Computed values

Within r2SCAN+rVV10, Mo(NtBu)2(NMe2)2 adsorbed on bare Ru(0001) (coverage 0.63 per nm², intact) (remark: partly dissociated, with a bond stretched by over 18%) is found to have a shortest bond from adsorbate C to surface Ru of 2.59 Å, a shortest bond from adsorbate Mo to surface Ru of 2.32 Å, a shortest bond from adsorbate N to surface Ru of 2.02 Å, a shortest bond from adsorbate H to surface Ru of 1.93 Å, a largest change in Mo-N bond length on adsorption of 0.457 Å and a largest change in C-N bond length on adsorption of 0.063 Å.
SiHOC(CH3)(CHC(CH3)(O)) adsorbed on Ru/Si-terminated CsCl-type RuSi(110) was studied in rev-vdW-DF2, where its shortest bond from adsorbate C to surface Ru equals 2.25 Å, its shortest bond from adsorbate O to surface Si equals 1.70 Å, its shortest bond from adsorbate Si to surface Ru equals 2.39 Å, its shortest bond from adsorbate Si to surface Si equals 2.75 Å, its longest C-C bond length within the adsorbate equals 1.52 Å and its longest C-O bond length within the adsorbate equals 1.44 Å.